First-principles data

AM05 run on Al3As2Sb (I-4m2), +0.75% uniaxial strain along [001] finished: hole mass (harmonic mean over directions) = 0.205 m_e, energy relative to the unstrained cell = 0.273 meV/atom, uniaxial stress, positive in tension = 0.485 GPa
r²SCAN run on monoclinic YSc2Al3N6 (C2/m), -1% biaxial strain in the (001) plane finished: hole mass (harmonic mean over directions) = 0.464 m_e
GGA-PBEsol run on orthorhombic tantalum pentoxide (Pmm2), -1.5% uniaxial strain along [100], other dimensions held finished: hole mass (harmonic mean over directions) = 1.829 m_e
GGA-PBE run on trigonal tin dioxide (P3121), -0.5% biaxial strain in the (10-10) plane (remark: doubtful) finished: hole mass (harmonic mean over directions) = 7.690 m_e
GGA-PBEsol run on orthorhombic Al5P4As (Imm2) finished: hole mass (harmonic mean over directions) = 0.438 m_e
LDA run on KBBF (KBe2BO3F2) (R32) finished: hole mass (harmonic mean over directions) = 2.596 m_e
GGA-PBE run on trigonal Cd3BeS3Se (P3m1) finished: hole mass (harmonic mean over directions) = 0.423 m_e
GGA-PBEsol run on tetragonal Mg2SnSiN4 (I-4) finished: hole mass (harmonic mean over directions) = 1.066 m_e
LDA run on trigonal Au2BiGaO4 (P-3m1) finished: hole mass (harmonic mean over directions) = 0.425 m_e
r²SCAN run on cubic Ba2ZrTiO6 (Fm-3m), +1.5% uniaxial strain along [110], other dimensions held finished: hole mass (harmonic mean over directions) = 1.261 m_e, energy relative to the unstrained cell = 2.991 meV/atom, uniaxial stress, positive in tension = 4.556 GPa
r²SCAN run on SnPt2S2Te3Se, isolated sheet, +1.2% uniaxial strain along a shortest lattice vector finished: hole mass (harmonic mean over directions) = 0.863 m_e, energy relative to the unstrained cell = 1.274 meV/atom, uniaxial stress, positive in tension = 0.835 N/m
PBE+D3 run on CuPt-ordered InAlP2 (R3m) finished: hole mass (harmonic mean over directions) = 0.258 m_e
r2SCAN+D3(BJ) run on Sn5MgO6 (P4mm) finished: hole mass (harmonic mean over directions) = 1.342 m_e
GGA-PBE run on SrCaZr2O6 (P4/mmm), on the lattice of BaCaZr2O6 (remark: doubtful) finished: hole mass (harmonic mean over directions) = 1.315 m_e
PBE+D3(BJ) run on rhombohedral LiAgCl2 (R-3m), -1% uniaxial strain along [0001] finished: hole mass (harmonic mean over directions) = 0.996 m_e, energy relative to the unstrained cell = 0.217 meV/atom, uniaxial stress, positive in tension = -0.358 GPa
GGA-PBEsol run on trigonal ScIn2AlN4 (P3m1) finished: hole mass (harmonic mean over directions) = 0.544 m_e, shear modulus (Hill average) = 56.84 GPa, Young's modulus (Hill average) = 151.4 GPa, elastic constant C11 = 233.4 GPa, elastic constant C12 = 115.6 GPa
r²SCAN run on tetragonal BSnN2Cl (I-4m2) (remark: doubtful) finished: hole mass (harmonic mean over directions) = 1.539 m_e
GGA-PBE run on tetragonal SnGeSeTe (P4mm) (remark: doubtful: the gap is so narrow that the bands may be inverted) finished: hole mass (harmonic mean over directions) = 0.112 m_e
LAK run on cubic double perovskite BYNO, +2% biaxial strain in the (111) plane, other dimensions held (remark: doubtful: the result may have an error that comes from the set-up or the analysis) finished: hole mass (harmonic mean over directions) = 1.610 m_e
r2SCAN+rVV10 run on monoclinic WMoO4 (Cm), at 4 GPa finished: hole mass (harmonic mean over directions) = 0.431 m_e
optB88-vdW run on Sc2GaAlO6 (Cm), -0.75% uniaxial strain along [100] (remark: doubtful) finished: hole mass (harmonic mean over directions) = 1.859 m_e
GGA-PBEsol run on tetragonal BScN2 (P-4m2) finished: hole mass (harmonic mean over directions) = 1.287 m_e
WC run on cubic perovskite potassium magnesium fluoride (Pm-3m) (remark: doubtful) finished: hole mass (harmonic mean over directions) = 2.593 m_e
GGA-PBEsol run on trigonal InAlSb2 (P3m1), -1.5% biaxial strain in the (0001) plane, other dimensions held finished: hole mass (harmonic mean over directions) = 0.105 m_e, energy relative to the unstrained cell = 6.290 meV/atom, mean in-plane stress, positive in tension = -1.916 GPa
r2SCAN+rVV10 run on monoclinic Al3B4N7 (Cm), at 2 GPa finished: hole mass (harmonic mean over directions) = 1.210 m_e
GGA-PBEsol run on tetragonal ZrSnSe4 (I-4) (remark: doubtful) finished: hole mass (harmonic mean over directions) = 0.644 m_e
GGA-PBE run on HfZr3O8 (P-4m2), +1.5% biaxial strain in the (001) plane (remark: doubtful) finished: hole mass (harmonic mean over directions) = 1.443 m_e
LDA run on LuGa2AlSe6 (R3) finished: hole mass (harmonic mean over directions) = 0.762 m_e
GFN1-xTB (tight binding) run on cubic SiGe3C4 (P-43m) finished: hole mass (harmonic mean over directions) = 0.655 m_e
rev-vdW-DF2 run on SnPtS2Se2, isolated sheet, +0.5% uniaxial strain in its plane, at right angles to a shortest lattice vector finished: hole mass (harmonic mean over directions) = 0.422 m_e, energy relative to the unstrained cell = 0.217 meV/atom, uniaxial stress, positive in tension = 0.352 N/m
GGA-PBEsol run on Ga2Al2SiO8 (Cm), -0.75% biaxial strain in the (001) plane finished: hole mass (harmonic mean over directions) = 3.630 m_e, energy relative to the unstrained cell = 1.399 meV/atom, mean in-plane stress, positive in tension = -2.624 GPa
GGA-PBE run on orthorhombic lanthanum gallate (Imma), -0.75% uniaxial strain along [001] finished: hole mass (harmonic mean over directions) = 1.504 m_e, energy relative to the unstrained cell = 0.560 meV/atom, uniaxial stress, positive in tension = -1.810 GPa